DFT results

| formula | symmetry | case | theory | remark | result | observed |
|---|---|---|---|---|---|---|
| TiO2 (titania) | Pnma, #62 | - | PBEsol | - | a-axis lattice constant 5.909 Å; lattice parameter b 3.717 Å; lattice parameter c 9.037 Å; ρ 2.673 g/cm^3; avg. NN distance rNN 1.825 Å; minimum distance between any two atoms 1.770 Å | TiO2 (rutile, P42/mnm): density = 4260 kg/m³ (298 K) |
| ordered Mg0.5Zn0.5O(1 0 0) | Ama2, #40 | 14.8 Å film | rigid-ion Morse (force field) | - | surface energy 1.34 J/m^2 | - |
| ilmenite-type zinc metagermanate | - | - | r2SCAN | doubtful: it includes the strain energy of another functional's geometry | ΔEf -1.74 eV per atom | - |
| perovskite lanthanum lutetium oxide | - | Cl atom occupying an O lattice site (ClO) (4-fold site), 8.33% Cl | r2SCAN+rVV10 | - | calculated largest Eg near the Fermi energy 3.922 eV; calculated gap between the highest occupied and lowest unoccupied levels 0.049 eV | undoped LaLuO3 (perovskite, Pnma): optical gap = 5.6 eV |
| Mo2W | Fmmm, #69 | - | MACE-MPA-0 (machine-learned potential) | - | ΔEf 0.00 eV per atom | - |
| NiZn | - | (110)-oriented film, about 8 Å thick, with Pt for the outermost Zn | PBE | - | avg. NN distance rNN 2.501 Å; thickness between the outermost atoms 5.889 Å; nearest-neighbor distance between a substituted site and the rest of the film 2.524 Å | - |
| Al3TaTi2 | Pmmm, #47 | - | PBEsol | - | a-axis lattice constant 2.808 Å; lattice parameter b 4.054 Å; lattice parameter c 8.392 Å; ρ 6.216 g/cm^3; avg. NN distance rNN 2.788 Å; minimum distance between any two atoms 2.788 Å | - |
| ordered Cd0.75Hg0.25Te | P-43m, #215 | - | PBE0 | - | calculated E_gap 1.64 eV | Cd0.75Hg0.25Te (alloy, F-43m): optical gap = 1.15 eV (film, electrodeposited as x = 0.72, annealed at 300 C with Hg loss, optical absorption) |
| Cu7Ir | P4/mmm, #123 | neutral Cu vacancy (VCu) (site 2 of 4), 32-atom cell | PBEsol | - | mean density of states in a window of roughly ±0.4 eV centred on EF 0.557 states/eV per atom | - |
| ordered Hf0.5Ti0.5Ge0.5Si1.5 | - | (100)-oriented film, about 9 Å thick (on the ordered crystal's own axes), with Pd for the outermost Ge | PBEsol | - | avg. NN distance rNN 2.531 Å; thickness between the outermost atoms 6.688 Å; nearest-neighbor distance between a substituted site and the rest of the film 2.521 Å | - |
| NbH (niobium monohydride) | I4/mmm, #139 | (0 0 1) surface, 11.8 Å film | WC | - | mean density of states in a window of roughly ±0.2 eV centred on EF 0.853 states/eV per atom | - |
| C54 titanium digermanide | - | - | PBE | - | ΔEf -0.43 eV per atom | - |
| Ge2NiPd(0 1 0) | Pmc2_1, #26 | 12.0 Å film | r2SCAN | - | vacuum work function 4.29 eV | - |
| TiTaRu2 | P4/mmm | (110) surface, 8.7 Å film | PBEsol | - | vacuum work function 4.63 eV | - |
| Al4C6Hf3 | R-3m, #166 | Sn atom occupying an Al lattice site (SnAl) (site 1 of 2), 6.25% Sn | PBEsol | - | mean density of states in a window of roughly ±0.4 eV centred on EF 0.121 states/eV per atom | - |
| AuMn | Pm-3m, #221 | neutral Au vacancy (VAu), 32-atom cell | PBEsol | - | mean density of states in a window of roughly ±0.4 eV centred on EF 0.604 states/eV per atom; net magnetic moment of the simulation cell (spin only) 0.000 μB; maximum spin magnetic moment on a single atom 3.839 μB | - |
| CdCl2-type nickel(II) chloride | - | freestanding sheet, 3 layers | rev-vdW-DF2 | - | E_vac − E_CBM 5.77 eV | - |
| AsB2Sb(11-20) | P3m1, #156 | 5.3 Å film | PBEsol+D3(BJ) | doubtful: it includes the strain energy of another functional's geometry | surface energy 1.58 J/m^2 | - |
| HgZnS2 | Cm | neutral S vacancy (next to 3 Hg and 1 Zn), under +0.5% of biaxial strain in the (10-10) plane (on the ordered crystal's own axes), 32-atom cell | PBE | - | calculated largest Eg near the Fermi energy 1.558 eV; calculated gap between the highest occupied and lowest unoccupied levels 1.558 eV | - |
| ordered Hg4.5Zn4.5PS8 | Cm, #8 | middle pair | r2SCAN+SOC | doubtful: it includes the strain energy of another functional's geometry | binding energy Eb of the defect pair (negative for attraction) -0.245 eV | - |
| Sb2S3 (antimony sulfide) | Pnma, #62 | freestanding sheet, 2 layers | HSE06@PBE | - | E_vac − E_CBM 3.90 eV | - |
| ordered Cd0.4Hg0.6Se0.4Te0.6 | Cm, #8 | - | PBE | - | mean atomic volume 33.9 A^3/atom | - |
| BaS (barium sulphide) | I4/mmm, #139 | Sb atom occupying a S lattice site (SbS), under +1% of biaxial strain in the (001) plane, 6.25% Sb | PBE+D3(BJ) | - | net magnetic moment of the simulation cell (spin only) 0.998 μB; maximum spin magnetic moment on a single atom 0.263 μB | - |
| Sn3Si2Ge5 | R3m | As substituting for Ge (site 2 of 5), 6.67% As | PBEsol | - | a-axis lattice constant 4.195 Å; lattice parameter c 50.74 Å; ⟨d⟩ from the doped site to its 4 NNs 2.557 Å; volume change per atom 0.619 % | - |